Calculated properties

Compound, System, Theory, Remark, Result
amorphous Ga₂O₃ (a-Ga₂O₃), metal with a share of the trapped electrons at interstitial H (charge -1; with two electrons trapped on metals), HSE06 ΔSCF on r2SCAN geometries, "not checked against measurements; a learned potential made the glass; without the cell's charged background, about 0.2 eV higher per unit of positive charge; most sites include a lasting rearrangement of the glass; most sites are probably less stable than at charge +1", Ga 2p binding energy minus its mean value in the defect-free film (averaged over 29 Ga sites) -0.60 eV; minimum Ga 2p core-level binding-energy shift over 29 Ga sites (relative to the Ga mean in the defect-free film) -1.34 eV; Ga 2p BE shift vs. the defect-free film's Ga mean (highest of 29 sites occupied by Ga) 0.09 eV; mean Ga 2p core-level binding-energy shift over the 20 sites bonded to 3 O (relative to the Ga mean in the defect-free film) -0.62 eV; mean Ga 2p core-level binding-energy shift over the 8 sites bonded to 4 O (relative to the Ga mean in the defect-free film) -0.63 eV
amorphous InGaZnO4 (cooled at 270 K/ps), "Ga atom (with a share of the trapped electrons; neighbours O at 1.90, 1.95 and 1.95 Å; nearest metal In at 2.92 Å; 1.5 Å from the defect) at an O vacancy (charge 0; the missing O was bonded to 1 In, 1 Ga and 2 Zn; nearest metals Ga at 1.5 Å, In at 1.9 Å, Zn at 2.2 Å, Zn at 2.5 Å and In at 3.5 Å)", r2SCAN ΔSCF, not checked against measurements; a learned potential made the glass, XPS chemical shift ΔEb of the Ga 2p level relative to its mean in the defect-free film -0.25 eV